Simulation summary

DFT (r2SCAN) predicts that PdCu4 (space group P42/m, tetragonal) (+2.4% biaxial strain in the (001) plane) has a density of states within about 0.4 eV of the Fermi level of 0.290 states/eV per atom, an energy relative to the unstrained cell of 4.453 meV/atom and a mean in-plane stress, positive in tension of 2.092 GPa.